Computed values

| Compound | Symmetry | System | observed | Functional | Remark | Result |
|---|---|---|---|---|---|---|
| L12 ScPd₃ | Pm3̄m, cubic | silicon replacing palladium (Si(Pd)), on 1 of 24 sublattice sites | - | DFT-PBEsol | - | unit-cell parameter a 3.937 Å; ⟨dNN⟩ (dopant site, 12-fold coordination) 2.758 Å; volume change per atom -0.526 % |
| lead tin selenide PbSnSe₃ | P3m1, trigonal | sheet, 1L nanosheet | - | rev-vdW-DF2 | doubtful | work function φ 5.95 eV |
| rhenium molybdenum oxide ReMoO₆ | P4mm, tetragonal | neutral oxygen vacancy (V(O)) (next to 1 Mo and 1 Re), periodic cell with 32 atoms | - | DFT-PBE | - | density of states within about 0.4 eV of the Fermi energy 0.220 states/eV per atom |
| Sb4Se3Te3 | Cm | sheet, 1 layer | bulk Sb2Se1.5Te1.5 (alloy): optical gap = 0.09 eV (optical properties) | HSE06@PBE | - | computed bandgap energy 1.12 eV |